DFT results

Within r2SCAN+rVV10//rev-vdW-DF2, c-[CCHCHCHCH]* → CHCHCHCHC* on Ru(0001) (remark: the same calculation in rev-vdW-DF2 missed its lab check) is found to have an Ea from the adsorbed reactant of 0.60 eV.
Cl loss from SiCl4* to give SiCl3* and Cl* on the Si-terminated (10-11) facet of hexagonal-phase MoSi2 was studied in optB88-vdW//rev-vdW-DF2 (remark: the same calculation in rev-vdW-DF2 missed its lab check), where its Ea from the adsorbed reactant equals 0.85 eV and its Ea,app (from the gas-phase reactant) equals 0.31 eV.
Within r2SCAN+rVV10//rev-vdW-DF2, the reaction SiF2(CH3)2* → SiF(CH3)2* + F* on Mo(110) (remark: the same calculation in rev-vdW-DF2 missed its lab check) is found to have an Ea from the adsorbed reactant of 0.42 eV and an Ea,app (from the gas-phase reactant) of -0.16 eV.
*CH3CH2NHCH3 → *CH3CHNHCH3 + *H over Rh(111) was studied in RPBE//rev-vdW-DF2, where its Ea from the adsorbed reactant equals 0.76 eV and its Ea,app (from the gas-phase reactant) equals 0.50 eV.
Within r2SCAN+rVV10//rev-vdW-DF2, the AlFI3* → AlFI2* + I* step on the Al-terminated γ-TiAl(110) slab (remark: the same calculation in rev-vdW-DF2 missed its lab check; the slab's lower magnetic state isn't used) is found to have an Ea from the adsorbed reactant of 0.51 eV.
Within optB88-vdW//rev-vdW-DF2, the dissociation of Si3H8* into SiH3SiH2SiH2* and H* on the Si-terminated C54 TiSi2(111) surface precovered with 10.3 Cl atoms/nm² (periodic surface cell of 1.36 square nanometres) (remark: the same calculation in rev-vdW-DF2 missed its lab check on clean surfaces' barriers; the surface itself rearranges; the layer rearranges into a lower form than its reference; an adsorbed state may be short-lived; it may split as it lands; the layer has a lower arrangement that the search missed; counts from the reactant's rearranged layer; the top may be too high, as its layer is in a higher form than the reactant's; may include a further rebuilding of the surface) is found to have an Ea from the adsorbed reactant of 2.18 eV.
Ta(CH3)2Cl* → Ta(CH3)2* + Cl* on the Al-terminated Al3Ta(110) surface was studied in r2SCAN+rVV10//rev-vdW-DF2 (remark: the same calculation in rev-vdW-DF2 missed its lab check), where its Ea from the adsorbed reactant equals 0.58 eV.
Within optB88-vdW//rev-vdW-DF2, Ir(C2H4)* decomposition to Ir* + C2H4* on Ir(111) in the presence of 3.9 preadsorbed I per nm² (periodic surface cell of 1.03 square nanometres) (remark: the same calculation in rev-vdW-DF2 missed its lab check on clean surfaces' barriers; DFT didn't follow the whole path) is found to have an Ea from the adsorbed reactant of 1.25 eV and a reverse reaction barrier with respect to separately adsorbed products of 0.77 eV.